First-principles data

PYZr (No. 69) by hybrid DFT (HSE06) -> D(E) averaged from about 0.4 eV below to about 0.4 eV above EF 0.668 states/eV per atom, maximum zone-centre vibrational frequency of the computational cell 287.9 cm-1
Ge4Pb7Si (No. 156) by hybrid DFT (HSE06) -> D(E) averaged from about 0.4 eV below to about 0.4 eV above EF 0.272 states/eV per atom
ordered Sr0.5Ca0.5YAu2Zn2 (No. 12), -1.2% isotropic strain within the (001) plane by DFT (PBEsol) (remark: doubtful: the average over energy may be far from the value at the Fermi level itself, and can even change the other way) -> D(E) averaged from about 0.4 eV below to about 0.4 eV above EF 0.618 states/eV per atom
Nb2Se (No. 129) by DFT-LDA -> D(E) averaged from about 0.4 eV below to about 0.4 eV above EF 0.593 states/eV per atom
FeInRu2 (No. 166) by DFT (PBEsol) -> D(E) averaged from about 0.4 eV below to about 0.4 eV above EF 0.875 states/eV per atom, G_Hill 77.84 GPa, VRH-averaged elastic modulus E 208.4 GPa, second-order elastic constant C11 337.0 GPa, second-order elastic constant C12 164.6 GPa, second-order elastic constant C13 145.4 GPa
Hf2ZrNb6Mo3 (Cmmm) by rev-vdW-DF2 -> D(E) averaged from about 0.4 eV below to about 0.4 eV above EF 1.158 states/eV per atom
AlB2-type scandium diboride by PBEsol+SOC -> D(E) averaged from about 0.4 eV below to about 0.4 eV above EF 0.295 states/eV per atom
NiRh3Si8 (Pm-3m) by DFT-LDA -> D(E) averaged from about 0.4 eV below to about 0.4 eV above EF 0.237 states/eV per atom